First-principles data

- BiSbAs2 (space group R3m), Mg substituting for Sb, 1 in 7: PET-OMAD-S (machine-learned potential) (remark: doubtful: it includes the strain energy of another functional's geometry) substitution energy -0.55 eV